clinoenstatite-type MgGeO3(001) surface, film thickness 10.3 Å by PET-MAD-S 1.6 (machine-learned potential) -> surface energy 1.4 J/m²
rock-salt HfC (Fm-3m), (110) surface, 6.5 Å film by LDA (VWN) (remark: doubtful: it includes the strain energy of another functional's geometry) -> surface energy 4.0 J/m²; vs measured: HfC (phase not stated): mean surface energy 1.825 J/m² (1773 K, multiphase equilibrium)
CaZn3Se4(010) surface (Amm2), film thickness 10.1 Å by PET-OMAD-S (machine-learned potential) -> surface energy 1.0 J/m²
Ti2Ag (I4/mmm), (001) surface, 12.1 Å film by WC (remark: doubtful: it includes the strain energy of another functional's geometry) -> surface energy 3.1 J/m²
Nb3Te4 (P63/m), (0001) surface, 3.6 Å film by SevenNet-l3i5 (machine-learned potential) -> surface energy 0.4 J/m²
Na2PtC2(11-20) surface (P-3m1), film thickness 9.1 Å by PBE -> surface energy 0.4 J/m²
CsGaS2-mC16(001) surface (C2/c), film thickness 13.8 Å by MACE-MPA-0 (machine-learned potential) -> surface energy 0.4 J/m²
ordered PbS0.2Se0.4Te0.4(11-20) surface (R3m), film thickness 8.8 Å by RPBE (remark: doubtful: it includes the strain energy of another functional's geometry) -> surface energy 0.1 J/m²
Na2MgPb(10-10) surface (P6_3/mmc), film thickness 8.9 Å by LDA -> surface energy 0.7 J/m²
rocksalt ScBi(001) surface, film thickness 18.0 Å by PBEsol -> surface energy 0.6 J/m²
Mg3SeTe2(10-10) surface (P6_3mc), film thickness 7.8 Å by MACE-MPA-0 (machine-learned potential) -> surface energy 0.3 J/m²
B1 HfN(110) surface, film thickness 9.6 Å by PET-MAD-S 1.6 (machine-learned potential) -> surface energy 2.8 J/m²
Ir4Pd(100) surface (C2/m), film thickness 7.9 Å by PBE -> surface energy 2.5 J/m²
Fe2CoNi(010) surface (Cm), film thickness 5.0 Å by SevenNet-0 (machine-learned potential) -> surface energy 2.4 J/m²
Al2CS(11-20) surface (R3m), film thickness 3.5 Å by LDA (remark: doubtful: it includes the strain energy of another functional's geometry) -> surface energy 0.9 J/m²
ordered W0.5Mo0.5(100) surface (Cmmm), film thickness 6.3 Å by SevenNet-0 (machine-learned potential) -> surface energy 4.2 J/m²